DFT results

According to rev-vdW-DF2//r²SCAN+rVV10, the ligand transfer F* + Al(CH3)3 → CH3* + AlF(CH3)2, which hands CH3 to a top Si atom (originally bonded to 3 O and 1 F) on (101) surface of α-cristobalite SiO<sub>2</sub> with 4.9 F/nm² (1.63 nm² cell) (remark: not checked against measurements) has a ΔE<sub>ads</sub> before reaction (negative if bound) of -0.38 eV, an energy change of reaction, separated reactants to products after desorption of -0.82 eV, an energy of reaction from the isolated reactants to the adsorbed products, without desorption of -1.32 eV and a product desorption energy of 0.50 eV. At the rev-vdW-DF2//r²SCAN+rVV10 level, the reaction GeH4(g) + Cl* → H* + GeH3Cl(g) (exchange with a surface group; the two bonds swap partners) at a surface Si atom on chlorine-passivated silicon (110) surface (1.25 nm² cell) (remark: not checked against measurements; includes the strain of a crowded layer) shows an adsorption energy of the reactant before it reacts (negative values mean binding) of -0.16 eV, an energy change on going from the separated reactants to the separated products of -0.23 eV, an energy of reaction from isolated reactants to adsorbed products, before any product desorbs of -0.49 eV and a desorption energy of the gaseous product of 0.26 eV.